We ran HSE06 on r2SCAN geometries on a Zn atom (bonded to 4 O; to 3 O without the defect; 2.45 Å from the defect) at interstitial H (charge -1; as a hydroxyl; nearest metals Zn at 2.3 Å, Zn at 2.4 Å, Zn at 2.5 Å, Ga at 2.5 Å and Zn at 2.7 Å) in amorphous gallium-zinc oxide (1:5 Ga:Zn) (remark: such values missed their lab check; a learned potential made the glass; metals trap two of the electrons, and in HSE06 such forms are almost never as stable as charge +1; includes a lasting rearrangement of the glass) and found that its nuclear quadrupole coupling constant C_Q of ⁶⁷Zn is 40.7 MHz.